InGaZnO₄ (P2/m), substitutional vanadium on the Ga site, ordered cations, spin moment of 0 μB in the +2 charge state and 1 μB in the +1 charge state by r2SCAN meta-GGA => mass-weighted lattice relaxation ΔQ between the +2 and +1 charge states 2.35 amu^½ Å, maximum atomic displacement between charge states +2 and +1 0.13 Å
monoclinic HfO₂ (P2₁/c), Mo in an interstitial position, N↑ − N↓ equivalent to 1 μB at q = +3 and 2 μB at q = +2, higher-lying local minimum at q = +2 by HSE06 hybrid DFT => mass-weighted lattice relaxation ΔQ between the +3 and +2 charge states 4.98 amu^½ Å, maximum atomic displacement between charge states +3 and +2 0.34 Å
beta-Si₃N₄, pair made of O in an interstitial position and H in an interstitial position, N↑ − N↓ equivalent to 1 μB at q = 0 and 0 μB at q = -1, higher-lying local minimum at q = -1 by HSE06 hybrid DFT (remark: one charge is never the lowest (negative U)) => mass-weighted lattice relaxation ΔQ between the 0 and -1 charge states 2.37 amu^½ Å, maximum atomic displacement between charge states 0 and -1 0.31 Å
Si-I, Cd in an interstitial position, N↑ − N↓ equivalent to 1 μB at q = +1 and 0 μB at q = 0, higher-lying local minimum at q = 0 by HISS (remark: one charge is never the lowest (negative U)) => mass-weighted lattice relaxation ΔQ between the +1 and 0 charge states 0.24 amu^½ Å, maximum atomic displacement between charge states +1 and 0 0.01 Å
4H-SiC, substitutional Mn on the Si site, hexagonal Si site, spin moment 4 μB in charge state -1 and 5 μB in charge state -2 by DD-r2SCAN => mass-weighted lattice relaxation ΔQ between the -1 and -2 charge states 0.69 amu^½ Å, maximum atomic displacement between charge states -1 and -2 0.08 Å
corundum (Al₂O₃), substitutional Ir on the Al site, net magnetization 0 μB (q = 0), 1 μB (q = -1) by DD-r2SCAN => mass-weighted lattice relaxation ΔQ between the 0 and -1 charge states 1.88 amu^½ Å, maximum atomic displacement between charge states 0 and -1 0.24 Å
quartz (SiO₂) (P3₂21), substitutional F on the O site, N↑ − N↓ equivalent to 1 μB at q = 0 and 0 μB at q = -1, higher-lying local minimum at q = 0 by HSE06 hybrid DFT (remark: one charge is never the lowest (negative U); it has rearranged away from the named sites) => mass-weighted lattice relaxation ΔQ between the 0 and -1 charge states 8.09 amu^½ Å, maximum atomic displacement between charge states 0 and -1 0.89 Å
A-type La₂O₃, H in an interstitial position, N↑ − N↓ equivalent to 1 μB at q = 0 and 0 μB at q = -1, higher-lying local minimum at q = 0 by HISS (remark: one charge is never the lowest (negative U)) => mass-weighted lattice relaxation ΔQ between the 0 and -1 charge states 3.43 amu^½ Å, maximum atomic displacement between charge states 0 and -1 0.10 Å
wurtzite GaN, substitutional Tc on the Ga site, net magnetization 2 μB (q = +2), 1 μB (q = +1) by HSE06 hybrid DFT => mass-weighted lattice relaxation ΔQ between the +2 and +1 charge states 1.38 amu^½ Å, maximum atomic displacement between charge states +2 and +1 0.08 Å